Calculated properties

Task: estimate the GGA-PBEsol result for Ru self-diffusion along the coincidence interface of Ru(0001) with N-terminated WC-type TaN(0001) (domain-matched at 16:13 surface unit cells, 13.9° twist, TaN carrying strains of 2.2% and 2.2%) (remark: the same calculation in r2SCAN missed its lab check; an idealized interface).
Answer: Em(V_Ru) along [21̄1̄0] 2.05 eV, Em(V_Ru) along [011̄0] 2.05 eV, migration energy of the Ru self-interstitial atom (SIA) in the [21̄1̄0] direction 1.31 eV and migration energy of the Ru self-interstitial atom (SIA) in the [011̄0] direction 1.31 eV

Q: What does RPBE//rev-vdW-DF2 give for the reaction Mo((CH3)3CN)2(N(CH3)2)2(g) + 6 H2O2(g) → Mo(s) + 12 CO(g) + 21 H2(g) + 2 N2(g) (remark: this method missed its lab check, putting depositions too far uphill)?
A: The electronic contribution to the reaction energy is 1.90 eV, the ΔrG at 200 °C, pi = 1 bar for every gas is -20.87 eV, the ΔrG at 300 °C, pi = 1 bar for every gas is -24.58 eV and the ΔrG at 400 °C, pi = 1 bar for every gas is -28.32 eV.

Task: estimate the r2SCAN meta-GGA result for V on Si's site at the Si core of the basal 30° Shockley partial in hexagonal silicon carbide (P6₃mc) (4H polytype, Burgers vector 1/3⟨1-100⟩, line along ⟨11-20⟩, glide plane (0001), core structure: glide set, with its core atoms paired along the line, one defect per 12.3 Å of line) (remark: this method missed its lab check in Si).
Answer: defect–dislocation interaction energy at defect charge q = 0, with attraction counted as positive 0.66 eV, defect–dislocation interaction energy at defect charge q = +1, with attraction counted as positive 0.48 eV and defect–dislocation interaction energy at defect charge q = -1, with attraction counted as positive 0.71 eV

Q: What does r2SCAN+rVV10 give for the etch step (*O)2SiF2 + HF(g) + NH3(g) → (*O)SiF3 + *OH + NH3(g) (HF breaking the Si-O back bond, with NH3 as the proton's relay) on non-crystalline SiO₂ bearing 4.1 fluorine atoms per nm² (at the Si atom initially bonded to two F (1.56, 1.58 Å) and two O (1.60, 1.61 Å), 1.61 Å bond cleaved, 1.45 nm² surface cell) (remark: this method missed its lab check on barriers; a barrierless path may exist; a higher saddle may lie on the way; one patch of a glass that a learned potential made; one site of one small amorphous model; the saddle covers only a later part of the step; the saddle covers only part of the step; the surface is metastable, as it has a lower form)?
A: The transition-state energy relative to the adsorbed products is 0.06 eV.

Task: estimate the HSE06 hybrid DFT result for S on O's site in bixbyite In2O3 (Ia-3) (net spin 1 μB at charge +1 and 0 μB at charge 0) (remark: one charge is never the lowest (negative U); such barriers missed their lab check, and real ones can be far lower).
Answer: electron capture barrier Eb (classical, CCD, initial charge state q = +1) 0.01 eV and Marcus barrier for conduction-band electron capture by the +1 charge state 0.06 eV

Q: What does HSE06 hybrid DFT give for a N-for-O substitution in monoclinic IGZO (P2/m) (Ga and Zn ordered in rows, charge +1, spin 1, on the O site with 2 Ga and 2 Zn at a mean 1.99 Å, about Cs symmetry, nucleus: O with 1 Zn at 1.97 Å and 3 In at 2.17 to 2.18 Å, 2.84 Å from the atom with the most spin, mean of 2 alike) (remark: this charge is never the stable one)?
A: The principal component of A(¹⁷O) with the smallest absolute value is -2.48 MHz, the intermediate-magnitude principal value of the ¹⁷O hyperfine tensor is -2.96 MHz, the largest-magnitude principal value of the ¹⁷O hyperfine tensor is -22.7 MHz and the core-polarisation term of the isotropic ¹⁷O HFCC is 5.72 MHz.

Task: estimate the r2SCAN ΔSCF on r2SCAN+rVV10 geometries result for a Br atom (bonded to Hf, and to Hf of the surface; one of 3 alike) of intact adsorbed HfBr4 on hydroxylated monoclinic HfO₂ (1̄11) facet with 2.3 terminal OH and 2.3 μ-OH groups per nm² (0.76 nm⁻² coverage) (remark: not checked against measurements; at best metastable, as a reacted form is lower; a bond of the surface opens).
Answer: Br 3d5/2 core-level shift with respect to Hf-bound Br in gaseous HfBr₄ -2.25 eV, Br 3d5/2 initial-state shift vs. Hf-bound Br in HfBr₄(g) -0.95 eV and electronic relaxation part of the bromine 3d5/2 XPS shift, referenced to Br attached to Hf in HfBr₄ vapour -1.30 eV

Task: estimate the GGA-PBEsol result for Fe-doped polar orthorhombic HfO₂ (Pca2₁) with Fe on 18.8% of cation sites and charge-compensating vacancies on 4.69% of O sites (zero stress, one Hf₂₆Fe₆O₆₁ special quasirandom structure (SQS)) (remark: the gap is narrow, which makes responses unsure).
Answer: εr^S (static, mean) 25.8, static k value along the long a-axis at fixed strain 21.6, strain-clamped static dielectric constant εbb 27.0 and clamped static relative permittivity along the polar axis c 28.9

Task: estimate the r2SCAN meta-GGA result for lutetium-doped wurtzite Al₀.₈₃Sc₀.₁₇N (16.7% of cation sites) (zero stress, one Al₃₂Sc₈Lu₈N₄₈ special quasirandom structure (SQS)).
Answer: κ⊥ (static, perpendicular to c, fixed strain) 9.47 and c-axis static dielectric constant, strain-clamped 12.38

Q: What does GGA-PBEsol give for Al-doped tetragonal (P42/nmc) ZrO₂ with Al on 6.25% of cation sites and compensating vacancies on 1.56% of O sites (epitaxially strained to the (111) plane of the polar phase at -2% biaxial strain, in its own lowest-energy orientation, single Zr₃₀Al₂O₆₃ SQS) (remark: the same calculation in r2SCAN+rVV10 missed its lab check)?
A: The εr^S (static, mean) is 53.7, the static permittivity normal to the film at fixed strain, with its fourfold axis at about 55° to the film's normal is 75.0, the smallest principal component of the clamped static dielectric tensor is 20.6, the middle eigenvalue of the static dielectric tensor at fixed strain is 41.4 and the largest principal static dielectric constant at fixed strain is 99.2.

Task: estimate the PBEsol (partly with r2SCAN force constants) + T-matrix and Boltzmann transport result for F on O's site in α-Al2O3 (R-3c) (charge +1, no free-carrier scattering, 1e20 defects/cm³, averaged over directions) (remark: the same calculation in r2SCAN missed its lab check on dopants that give free carriers; the defect's scattering is probably a little low).
Answer: thermal conductivity (lattice part, 200 K) 63.4 W/(m K), thermal conductivity (lattice part, 400 K) 23.9 W/(m K) and thermal conductivity (lattice part, 600 K) 15.4 W/(m K)

Q: What does r2SCAN+rVV10 give for HfCl4 adsorbed on a full inhibitor layer of trimethoxy(propyl)silane (bound by Si(nPr)(OMe)3 → SiC6H15O3* + ½ H2; 1.9 per nm²) on clean (0001) facet of Ru (A = 1.57 nm² per cell) (remark: not checked against measurements)?
A: The molecular E_ads, negative for exothermic adsorption is -0.97 eV.

Q: What does r2SCAN meta-GGA give for an O atom (bonded to 2 In, 1 Ga and 1 Zn; 2.57 Å from the defect) at interstitial H (charge -1; as a hydroxyl; nearest metals Ga at 2.4 Å, Zn at 2.5 Å, Zn at 2.5 Å, Zn at 2.7 Å and Ga at 2.7 Å) in amorphous In-Ga-Zn-O (In:Ga:Zn = 1:3:2) (remark: not checked against measurements; a learned potential made the glass; metals trap two of the electrons, and in HSE06 such forms are almost never as stable as charge +1; includes a lasting rearrangement of the glass; without the cell's charged background, about 0.2 eV higher per unit of positive charge; with the core hole its sign may differ)?
A: The initial-state contribution to the O 1s binding energy shift from the average over O atoms in the defect-free film is 0.09 eV and the initial-state ΔBE(O 1s) vs. the same atom without the defect is -0.39 eV.

Task: estimate the ωB97M-V//ωB97X-D3(BJ) result for the gas-phase reaction Ir(NH₂)⁻ → Ir + NH₂⁻ (remark: not checked against measurements).
Answer: energy change on dissociation at 0 K 3.33 eV

Task: estimate the ωB97M-V//PBE0-D3(BJ) result for the gas-phase reaction MoOCl2 → MoCl2 + O (remark: not checked against measurements).
Answer: 298 K enthalpy of reaction 634.5 kJ mol⁻¹

Q: What does optB88-vdW//r2SCAN+rVV10 give for the reaction Mo(PhEt)2 → Mo(PhEt)* + PhEt (Mo(PhEt)2 = bis(ethylbenzene)molybdenum) at a full inhibitor layer of acetylacetone (enol) (bound by Hacac + NH2* → C5H7O2* + NH3; 3.4 per nm²), less one molecule per cell, on amorphous Si3N4 with 4.3 NH2 and 4.3 NH per nm² (1.16 nm² cell) (remark: not checked against measurements; from a constrained structure, not a true saddle; its edge-sharing tetrahedra may be unusually reactive; one patch of a glass that a learned potential made; the slab has a lower form; the true top may be higher)?
A: The ΔE‡ relative to the separated reactants is 2.08 eV and the shift of the transition-state energy by the inhibitor, inhibited less uninhibited surface, each at its best site is 1.58 eV.

Q: What does r2SCAN+rVV10 give for Sn-alloyed polar Pca2₁ HfO₂ with Sn on 6.25% of cation sites (unstressed, one Hf₃₀Sn₂O₆₄ SQS, uniform polarization inversion, SA-type oxygen displacement across the cation planes, Pbcm structure on the path)?
A: The average anion displacement during polarization switching, measured against the cations is 0.699 angstrom and the average dynamical charge per anion along the switching path is -2.05 e.

Q: What does scalar-relativistic PBE0 give for an isolated pair of neutral Al and Ba atoms (lowest electronic state found, head-on collision, by centre-of-mass energy) (remark: not checked against measurements)?
A: The internuclear separation at closest approach for E = 1000 eV is 0.553 angstrom and the internuclear separation at closest approach for E = 3000 eV is 0.3713 angstrom.

Task: estimate the PBE0-D3(BJ)//ωB97X-D3(BJ) result for the gas-phase dissociative ionization e⁻ + YCl3(SMe2) → YCl3 + Me2S⁺ + 2 e⁻ (remark: not checked against measurements).
Answer: thermochemical threshold at 0 K 9.74 eV

Task: estimate the non-spin-polarized r2SCAN+rVV10//rev-vdW-DF2 result for breakdown of CH₂NH₂ already adsorbed on copper (111) into CH₂* and NH₂* (remark: the same calculation in rev-vdW-DF2 missed its lab check; these minima needn't be the lowest).
Answer: forward barrier height from the neighbouring reactant-side minimum to the transition state 1.325 eV and ETS − E(local minimum just after the TS) 0.675 eV

Q: What does ωB97M-V//ωB97X-D3(BJ) give for an intermediate of the gas-phase oxidative addition RhCp + H2 → RhH2Cp (spin triplet, original bonds retained alongside the new ones) (remark: not checked against measurements)?
A: The H − H(separated reactants) at 298 K is -67.5 kJ mol⁻¹.

Q: What does transition-state theory on rev-vdW-DF2//r2SCAN+rVV10 give for tris(dimethylamino)silane adsorbed on a full inhibitor layer of (dimethylamino)trimethylsilane (bound by SiMe3(NMe2) → SiC5H14N* + ½ H2; 2.0 per nm²), less one molecule per cell, on clean (110) facet of W (A = 1.48 nm² per cell) (remark: not checked against measurements; with estimated vibrations)?
A: The Arrhenius activation energy of molecular desorption at 250 °C is 1.12 eV, the log10 of the rate constant for non-dissociative desorption in s⁻¹ at 150 °C is 7.7, the log10 of the rate constant for non-dissociative desorption in s⁻¹ at 250 °C is 10.3 and the log10 of the rate constant for non-dissociative desorption in s⁻¹ at 350 °C is 12.0.

Task: estimate the DFT-LDA result for an anatase cell of 8 TiO₂ units with 1 Sc and 1 Sb occupying Ti positions (lowest-energy ordering found, stress-free Cm structure, ideal anatase setting with a ≤ b, clamped single-domain response at 0 K) (remark: the same calculation in r2SCAN+rVV10 missed its lab check; functionals disagree over twofold along one direction; the cell is polar, so this may be a frozen ferroelectric's response).
Answer: mean static relative permittivity 47.4, static relative permittivity along the a axis 72.3, static dielectric tensor component εbb 49.4 and static permittivity parallel to the c axis 20.7

Q: What does HSE06 + Boltzmann transport with a constant relaxation time give for hexagonal ZrRuAs (P6̄2m) (relaxed using the r2SCAN functional) (remark: the same calculation in r2SCAN missed its lab check on Hall coefficients for a constant mean free path; so anisotropic that a polycrystal's value can lie far from the mean)?
A: The low-field ordinary Hall constant at 295 K for a field applied along the a direction (positive if hole-like) is 1.40 ×10⁻¹⁰ m³/C, the RH (ordinary, B → 0, B ∥ c, T = 295 K, negative if electron-like) is 17.2 ×10⁻¹⁰ m³/C and the directionally averaged low-field Hall coefficient R0 at T = 295 K is 6.67 ×10⁻¹⁰ m³/C.